Simulation summary

Formula & Symmetry & Case & Method & Result \\
\hline
Ca2RuO4 & P21/c & - & r²SCAN & Ca RMS displacement per axis at 298 K 0.097 Å; Ru RMS displacement per axis at 298 K 0.061 Å; O RMS displacement per axis at 298 K 0.094 Å \\
Ba₃In₂(PO₄)₄ & P2₁/c, no. 14 & T/K = 600 & r²SCAN & lattice thermal conductivity along the a axis 0.85 W/(m·K); lattice thermal conductivity along [010] 0.95 W/(m·K); c-axis phonon thermal conductivity kph 1.1 W/(m·K) \\